DFT results

r2SCAN predicts that trigonal TlScCdF6 [P312] has a hole effective mass mh* harmonically averaged over directions of 1.768 m_0. MS0 gives rhombohedral NaLiSn2Br6 [R3] a hole effective mass mh* harmonically averaged over directions of 0.785 m_0. r2SCAN predicts that triclinic LiAgIn2SeS3 [P1] has a hole effective mass mh* harmonically averaged over directions of 0.524 m_0, a largest normal-mode wavenumber at the simulation cell's Brillouin-zone center of 351.1 cm⁻¹ and an alloy formation enthalpy from the I-4 parent compounds LiAgIn2S4 and LiAgIn2Se4 of 2.038 meV atom⁻¹. r2SCAN+D3(BJ) predicts that tetragonal KNaCdSe2 [I-4m2] has a hole effective mass mh* harmonically averaged over directions of 0.515 m_0. r2SCAN gives rhombohedral SrSnSe2 [R-3m] a hole effective mass mh* harmonically averaged over directions of 0.337 m_0. r2SCAN predicts that monoclinic Ga2BAlN3As [Pm] has a hole effective mass mh* harmonically averaged over directions of 0.347 m_0 and a largest normal-mode wavenumber at the simulation cell's Brillouin-zone center of 858.4 cm⁻¹. vdW-DF-cx gives orthorhombic MgWO4 [Cmcm] a hole effective mass mh* harmonically averaged over directions of 1.473 m_0. rev-vdW-DF2 gives orthorhombic Y2Ga3N5 [Imm2] a hole effective mass mh* harmonically averaged over directions of 0.806 m_0. LAK gives AlSiO3 [P-31m] a hole effective mass mh* harmonically averaged over directions of 0.888 m_0. r2SCAN predicts that monoclinic PbZn2HgSe2Te2 [Cm] has a hole effective mass mh* harmonically averaged over directions of 0.766 m_0, a shear modulus (VRH average) of 11.47 GPa, a Young's modulus E in the Hill approximation of 30.47 GPa, a Poisson's ratio νH in the Hill approximation of 0.329 and a polycrystalline longitudinal elastic wave velocity vl of 2.608 km s⁻¹. mTASK gives orthorhombic Al2S2Se [Imm2] a hole effective mass mh* harmonically averaged over directions of 0.864 m_0. TASK predicts that monoclinic Sb8Te5S7 [Pm] has a hole effective mass mh* harmonically averaged over directions of 0.673 m_0. r2SCAN+D3(BJ)-ATM gives monoclinic YScO4 [Cm] (remark: doubtful) a hole effective mass mh* harmonically averaged over directions of 1.942 m_0. r2SCAN gives BeZn5S4Te2 [Cm] a hole effective mass mh* harmonically averaged over directions of 0.474 m_0. r2SCAN gives orthorhombic MgCdO2 [Pmmn] a hole effective mass mh* harmonically averaged over directions of 1.286 m_0, a shear modulus (VRH average) of 77.68 GPa, a Young's modulus E in the Hill approximation of 199.9 GPa, a Poisson's ratio νH in the Hill approximation of 0.287 and a polycrystalline longitudinal elastic wave velocity vl of 6.475 km s⁻¹. PBEsol gives K4Na2Li2TeSe3 [Fmm2] (remark: doubtful) a hole effective mass mh* harmonically averaged over directions of 1.103 m_0. PBEsol gives cubic RbKS [F-43m] (remark: doubtful) a hole effective mass mh* harmonically averaged over directions of 2.699 m_0. r2SCAN+SOC gives monoclinic Na2LuScSeS3 [Pm] a hole effective mass mh* harmonically averaged over directions of 0.499 m_0. mBJ predicts that perovskite KZnF3 [Pm-3m] (remark: doubtful) has a hole effective mass mh* harmonically averaged over directions of 1.371 m_0. SCAN+rVV10 gives tetragonal Al2AsSb [P-4m2] a hole effective mass mh* harmonically averaged over directions of 0.213 m_0. LDA gives monoclinic Mg4ZnHgO6 [C2/m] (remark: doubtful) a hole effective mass mh* harmonically averaged over directions of 1.060 m_0. PBEsol gives monoclinic Mg2CdZnS4 [Cm] a hole effective mass mh* harmonically averaged over directions of 0.545 m_0, a shear modulus (VRH average) of 20.02 GPa, a Young's modulus E in the Hill approximation of 54.25 GPa, a Poisson's ratio νH in the Hill approximation of 0.355 and a polycrystalline longitudinal elastic wave velocity vl of 5.180 km s⁻¹. TASK predicts that rhombohedral KIrS2 [R3m] has a hole effective mass mh* harmonically averaged over directions of 0.985 m_0. SG4 gives tetragonal Tl2LiIrCl6 [I4/m] a hole effective mass mh* harmonically averaged over directions of 1.724 m_0.